| crystal | symmetry | system | theory | remark | isotropic ¹⁷⁷Hf hyperfine coupling a [MHz] | axial ¹⁷⁷Hf hyperfine coupling b (A∥ = a + 2b) [MHz] |
|---|---|---|---|---|---|---|
| HfO2 | Pca21 | Al on Hf's site next to N on O's site, charge +1, spin 1/2, on the O site with 3 Hf at a mean 2.10 Å, about C1 symmetry, nucleus: Hf with 7 O at 2.09 to 2.29 Å, 3.12 Å from the atom with the most spin | DD-PBE0 on HSE06 geometries | the electron may be partly the host's own; the isotropic part lacks core polarization | 24.1 | 2.18 |